Calculated properties

DFT (PBEsol) gives Hf5RhSb2 [I4/mcm] an average volume per atom of 20.3 A^3/atom. MACE-MPA-0 (machine-learned potential) gives Sn on the Zn site (next to 8 Mg and 4 Zn) in Mg<sub>5</sub>Zn<sub>3</sub> [C2/m] (1 in every 12 substituted) a ΔE<sub>sub</sub> of 0.12 eV. r2SCAN meta-GGA gives the (100) surface of Ir3Zn7 [C2/m] (20.0 Å film) a mean nearest-neighbour distance of 2.570 angstrom, a slab thickness between the outermost nuclei of 18.87 angstrom and a separation of the closest pair of atoms of 2.441 angstrom. r2SCAN+SOC predicts that Si on the Ga site in Ca<sub>4</sub>Ag<sub>2</sub>InGa [R-3m] (1 in every 4 substituted) (remark: doubtful: it includes the strain energy of another functional's geometry) has a ΔE<sub>sub</sub> of -0.07 eV. HSE06 hybrid DFT gives neutral antisite Al on the In sublattice (next to 2 As and 2 P) in In<sub>3</sub>Al<sub>3</sub>P<sub>2</sub>As<sub>4</sub> [C222] (pure-element reservoirs, 24-atom supercell) (remark: doubtful: it includes the strain energy of another functional's geometry) an E<sub>f</sub> of -0.54 eV. PET-MAD-S 1.6 (machine-learned potential) predicts that Cs<sub>2</sub>Po<sub>5</sub> [C2/m] (remark: without LO-TO splitting) has a highest-frequency Γ mode without LO–TO splitting of 98 cm⁻¹. r2SCAN meta-GGA predicts that Cr substituting for Nb in β-Nb2C [P-31m] (1 in 18) has an average DOS within approximately ±0.4 eV of the Fermi level of 0.440 states/eV per atom. DFT (PBEsol) gives Ni on the Rh site in IrRhCo<sub>2</sub> [I-4m2] (1 in every 9 substituted) an a-axis length of 3.606 angstrom, a c-axis lattice parameter of 7.356 angstrom, an average bond length at the dopant site (12 nearest neighbors) of 2.541 angstrom and an atomic volume change ΔΩ/Ω<sub>0</sub> of -0.610 %. r2SCAN meta-GGA gives LaNi<sub>3</sub>PtGa<sub>6</sub> [Amm2] a ρ of 9.011 g cm⁻³, a mean nearest-neighbour distance of 2.517 angstrom, an a-axis length of 3.983 angstrom, a b-axis lattice constant of 7.052 angstrom, a c-axis lattice parameter of 12.18 angstrom and an average distance from Pt to its 8 nearest neighbors of 2.612 angstrom. HSE06+D3(BJ) predicts that Ta on the Zr site in CdI2-type ZrTe<sub>2</sub> (1 in every 9 substituted) has an average DOS within approximately ±0.4 eV of the Fermi level of 0.234 states/eV per atom. PET-MAD-S 1.6 (machine-learned potential) predicts that Ca<sub>5</sub>AuZn<sub>4</sub> [P4/mmm] has a formation energy per atom of -0.36 eV atom⁻¹. r2SCAN meta-GGA gives the Zr<sub>6</sub>B<sub>2</sub>CS<sub>3</sub> (100) surface [C2/m] (15.0 Å thick film) a work function of 3.57 eV. r2SCAN meta-GGA predicts that the InGa<sub>3</sub>BP<sub>5</sub> (11-20) surface [R3m] (7.6 Å thick film) has an E<sub>vac</sub> − E<sub>VBM</sub> of 5.47 eV. rMS-RPBEl gives a neutral Sc vacancy (site 4 of 5) in YSc<sub>5</sub>InN<sub>7</sub> [Cm] (pure-element reservoirs, 28-atom supercell) (remark: doubtful: it includes the strain energy of another functional's geometry) an E<sub>f</sub> of 9.22 eV. HSE06 hybrid DFT gives Mo on the In site in zinc-blende InP [F-43m] (1 in every 16 substituted) a theoretical largest spacing between adjacent energy levels near the Fermi level of 0.632 eV and a theoretical highest occupied to lowest unoccupied eigenvalue gap of 0.342 eV. Experimentally, undoped InP (sphalerite, F-43m) has a band gap of 1.35 eV (at Γ). HISS predicts that Ti2BN [Cmcm] has an average DOS within approximately ±0.2 eV of the Fermi level of 0.223 states/eV per atom.